Q: What does r2SCAN+rVV10 give for Sr2GaSnN (P2_1/m)?
A: The elastic shear modulus is 33.1 GPa, the Young's modulus is 81.0 GPa, the Poisson's ratio ν is 0.22, the ρ_calc is 4.96 g/cc, the bulk modulus (K) is 47.6 GPa and the A^U is 0.29.

Q: What does r²SCAN give for TbHS (P-6m2)?
A: The effective mass of electrons in the (001) plane is 0.25 m0 and the electron effective mass m_e* along the c direction is 0.52 m0.

Q: What does r2SCAN+rVV10 give for ordered GeSe0.25S0.75 (Pm)?
A: The Ge 4s electron count per atom (filled states) is 1.7, the VBM-referenced center of mass of the occupied Ge 4s partial DOS is -7.58 eV, the Ge 4p electron count per atom (filled states) is 2.1, the Se 4p electron count per atom (filled states) is 4.3, the VBM-referenced center of mass of the occupied Se 4p partial DOS is -3.26 eV and the S 3p electron count per atom (filled states) is 4.4.

Q: What does HSE06 give for Na2CdGeSe4 (C2)?
A: The calculated min. direct gap is 2.45 eV and the calculated fundamental gap including spin–orbit effects is 2.41 eV.